Simulation summary

We ran DFT-PBEsol on a (101) film of SrRuGa (about 8 Å thick (on the ordered crystal's own axes)) and found that its lattice constant a is 4.544 Å, its lattice constant b is 8.110 Å, its mean distance to the nearest neighbour is 2.602 Å and its height between the outermost atoms is 6.619 Å. We ran DFT (r2SCAN) on a substitutional Al impurity at the Pb site (Al_{Pb}) in PbS2 (lead disulfide) (Pa-3, cubic) (1 out of 16) and found that its lattice constant a is 6.844 Å, its mean distance from the doped site to its 6 nearest neighbours is 2.457 Å and its change in volume per atom is -3.593 %. When Ga5AlNP5 (Pm) is calculated with DFT (r2SCAN), the lattice constant a is 5.259 Å, the lattice constant b is 3.753 Å and the lattice constant c is 11.32 Å. When a substitutional Pb impurity at the Ag site (Pb_{Ag}) (8-fold site) in Rb2Ag4S3 (C2/m, monoclinic) (6.25% Pb-doped) is calculated with DFT (r2SCAN), the lattice constant a is 18.30 Å, the lattice constant b is 4.279 Å, the lattice constant c is 12.10 Å, the mean distance from the doped site to its 8 nearest neighbours is 3.035 Å and the change in volume per atom is 2.852 %. When a substitutional Ce impurity at the La site (Ce_{La}) (site 2 of 2) in NaLa2NbO6 (R3, rhombohedral) (1 out of 6) is calculated with DFT-PBEsol, the lattice constant a is 5.824 Å, the lattice constant c is 14.31 Å, the mean distance from the doped site to its 6 nearest neighbours is 2.383 Å and the change in volume per atom is -0.124 %. We ran DFT (r2SCAN) on a substitutional Zr impurity at the Ir site (Zr_{Ir}) in IrSn2 (Fm-3m, cubic) (1 out of 8) and found that its lattice constant a is 6.429 Å, its mean distance from the doped site to its 8 nearest neighbours is 2.946 Å and its change in volume per atom is 2.889 %. We ran HSE06+D3 on Hf3Zr2S4Se6 (Cm) and found that its lattice constant a is 14.03 Å, its lattice constant b is 3.705 Å, its lattice constant c is 14.24 Å, its density is 5.921 g/cm³, its mean distance to the nearest neighbour is 2.594 Å and its β of the conventional cell is 91.37 °. When ScV4Al8 (I4/mmm, tetragonal) is calculated with DFT (r2SCAN), the lattice constant a is 8.959 Å and the lattice constant c is 5.208 Å. When a substitutional Zn impurity at the Cu site (Zn_{Cu}) in Pt3Cu2 (P-3m1, trigonal) (1 out of 14) is calculated with DFT (r2SCAN), the lattice constant a is 2.717 Å, the lattice constant c is 10.97 Å, the mean distance from the doped site to its 12 nearest neighbours is 2.691 Å and the change in volume per atom is 0.279 %. When ZrRuCo2B (P4/mmm, tetragonal) is calculated with DFT (r2SCAN), the lattice constant a is 3.887 Å and the lattice constant c is 4.070 Å. When Pd substituting for Pt in YPtCuGa2 (P4/nmm) (1 in 6) is calculated with DFT (r2SCAN), the lattice constant a is 4.152 Å, the lattice constant c is 10.28 Å, the mean distance from the doped site to its 5 nearest neighbours is 2.552 Å and the change in volume per atom is -0.271 %. When a substitutional Co impurity at the Ni site (Co_{Ni}) in CuNiIrS4 (Imma, orthorhombic) (1 out of 4) is calculated with DFT-PBEsol, the lattice constant a is 6.722 Å, the lattice constant b is 6.901 Å, the lattice constant c is 9.569 Å, the mean distance from the doped site to its 6 nearest neighbours is 2.251 Å and the change in volume per atom is -0.410 %.